Computed values

SnGe2 (I41/amd) was studied in GGA-PBEsol (remark: without LO-TO splitting), where its ω_max(Γ) equals 242 cm^-1.
GaAg₂BSSe₃ (P1) was studied in GGA-PBEsol (remark: doubtful), where its ε(0) equals 12.
Ni₂SrSi₂ (I4/mmm) (under biaxial strain of -3.6% in the (001) plane) was studied in HSE, where its lowest zone-center optical phonon frequency (negative if imaginary) equals 134.5 cm^-1.
VNaCl₆ (R3̄) was studied in r²SCAN (remark: doubtful: two programs disagree under PBEsol), where its atomic volume equals 27 Å³/atom.
BeCu₂SiS₃Se (Cm) was studied in r²SCAN+SOC, where its conduction-band effective mass equals 0.42 mₑ.
ordered Sn₀.₅Ge₀.₃Si₀.₂ (R3m) was studied in GFN1-xTB (tight binding), where its atomic volume equals 28 Å³/atom.
PbSnGe₄ (Imm2) (+6.75% [010]/[100] shear strain) was studied in r²SCAN, where its lowest zone-center optical phonon frequency (negative if imaginary) equals 34.95 cm^-1.
Within HSE, PbSnHfBa₃O₉ (P3m1) (fixed Ba₃HfTiSnO₉ cell) is found to have a calculated band gap of 3.8 eV.